First-principles data

tetragonal ferrous telluride (P4/nmm), neutral missing Fe atom, 32-atom cell, Te-rich
functional: MACE-MPA-0 (machine-learned potential)
remark: doubtful: it includes the strain energy of another functional's geometry
formation energy: 0.27 eV

WMoS3Se (Cm), sheet, 2 layers
functional: LDA
remark: doubtful
electron affinity χ: 4.84 eV

anatase-type zirconium(IV) oxide, (0 0 1)-oriented surface, 10.8 Å film
functional: PBEsol
VBM depth below vacuum: 5.99 eV

ordered In0.8Ga0.2Sb (Cm)
functional: PBE
lowest q = 0 optical phonon frequency ν_opt (minus sign if imaginary): 34.49 cm⁻¹

TaSi3C4 (P3m1)
functional: WC
mean density of states in a window of roughly ±0.4 eV centred on EF: 0.283 states/eV per atom

Si4Ge3C (P-43m), P atom occupying a Ge lattice site, 1 in 12
functional: PBEsol
mean density of states in a window of roughly ±0.4 eV centred on EF: 0.141 states/eV per atom

4H-Ag (P63/mmc), (0001) surface, 4.8 Å film
functional: WC
remark: doubtful
mean density of states in a window of roughly ±0.2 eV centred on EF: 0.301 states/eV per atom

MoRu (P-6m2), (11-20)-oriented surface, 4.1 Å film
functional: PBEsol
mean density of states in a window of roughly ±0.2 eV centred on EF: 1.323 states/eV per atom

Bi2Sb2Se3Te3, Br atom occupying a Te lattice site (site 2 of 3) in a sheet, 1 in 6
functional: PBE
remark: doubtful: it includes the strain energy of another functional's geometry
substitution energy: -0.31 eV

CaBi2 (Cmcm), (0 0 1)-oriented surface, 11.3 Å film
functional: PBE
workfunction: 3.76 eV

ordered Si0.5Sn0.5 (Pmm2), (1 0 0)-oriented surface, 6.4 Å film, hydrogen-capped
functional: LDA
VBM depth below vacuum: 4.71 eV

LiMgH3 (R3c), (11-20)-oriented surface, 5.0 Å film
functional: PBE+D3
VBM depth below vacuum: 5.36 eV